crystal & case & theory & remark & calculated bandgap energy [eV] \\
\hline
Mg$_{2}$SiSe$_{6}$S & ultrathin sheet, isotropic in-plane strain of -1.5% & DFT-r2SCAN & doubtful: the cells may differ in a second way, such as a distortion that only some of them made, so their differences needn't come from the stated change & 1.14 \\